DFT results

SrRh6SbAs3 in P-6m2, neutral Rh vacancy (4-fold site), 33-atom cell, from the pure elements by r2SCAN meta-GGA → ΔE_f 0.64 eV
CsRbTeSe in P3m1, neutral Se on the Te site (Se_Te), 36-site supercell, all Δμ = 0 relative to the elemental phases by r2SCAN meta-GGA (remark: doubtful: it includes the strain energy of another functional's geometry) → ΔE_f -0.20 eV
Nb3W4 in R3, neutral W-site vacancy (V_W) (site 2 of 2), 35-atom host supercell, Nb-rich regime by PET-OMat-S (machine-learned potential) → ΔE_f 3.85 eV
FeCo5Ge3 in P6_3/mcm, neutral Ge on the Co site (Ge_Co) (14-fold site), 36-site supercell, all Δμ = 0 relative to the elemental phases by MACE-MPA-0 (machine-learned potential) (remark: doubtful: the cells may differ in a second way, such as a distortion that only some of them made, so their differences needn't come from the stated change) → ΔE_f -0.23 eV
Zr5Ge3O in P6_3/mcm, neutral Zr-site vacancy (V_Zr) (17-fold site), 36-site supercell, all Δμ = 0 relative to the elemental phases by DFT (PBEsol) → ΔE_f 2.83 eV
CdZn2Se2Te in P3m1, neutral Cd vacancy, 24-atom cell, from the pure elements by HSE06 hybrid DFT (remark: doubtful: it includes the strain energy of another functional's geometry) → ΔE_f 3.77 eV
Zr2Cu2Si2AsP in P4mm, neutral Cu self-interstitial (Cu_i), 32-site supercell, all Δμ = 0 relative to the elemental phases by DFT-LDA (remark: doubtful: it includes the strain energy of another functional's geometry) → ΔE_f 0.91 eV
Mg3Cu2Zn2P4 in P-3m1, neutral Cu on the Zn site (Cu_Zn), 33-site supercell, all Δμ = 0 relative to the elemental phases by r²SCAN+D3(BJ)-ATM → ΔE_f 0.00 eV
Pt3NiCuAl7 in Amm2, neutral Al-site vacancy (V_Al) (site 3 of 5), 24-site supercell, all Δμ = 0 relative to the elemental phases by DFT (PBEsol) → ΔE_f 3.24 eV
AuAgF6 in P312, neutral Cu interstitial, 24-atom cell, from the pure elements by vdW-DF (remark: doubtful: it includes the strain energy of another functional's geometry) → ΔE_f -2.31 eV
TiCu7Al5 in C2, neutral Al-site vacancy (V_Al) (next to 5 Al, 8 Cu and 1 Ti), 26-site supercell, all Δμ = 0 relative to the elemental phases by r2SCAN meta-GGA → ΔE_f 2.30 eV
Sc8AgGa2 in C2/m, neutral Ga-site vacancy (V_Ga), 33-site supercell, all Δμ = 0 relative to the elemental phases by DFT (PBEsol) → ΔE_f 1.79 eV
Ti3TaN in Pm-3m, neutral N-site vacancy (V_N), 40-site supercell, all Δμ = 0 relative to the elemental phases by HSE06 hybrid DFT (remark: doubtful: it includes the strain energy of another functional's geometry) → ΔE_f 4.45 eV
In4NP3 in Pmm2, neutral P on the N site (P_N), 32-site supercell, all Δμ = 0 relative to the elemental phases by r2SCAN meta-GGA → ΔE_f -1.07 eV
Mg7In2 in P-31m, neutral Mg on the In site (Mg_In), 27-atom host supercell, In-rich regime by r2SCAN meta-GGA → ΔE_f 0.16 eV
AsS2, neutral S-site vacancy (V_S) (next to 2 As) in a sheet, 30-atom host supercell, S-rich regime by DFT (PBEsol) → ΔE_f 1.02 eV